{"formula": "NiRhF7", "sg": "P-1", "xc": "r2SCAN+U", "volume per atom [Å³/atom]": 14}
{"formula": "Zr4Nb8N3", "sg": "P4/mmm", "xc": "DFT (r2SCAN)", "volume per atom [Å³/atom]": 16}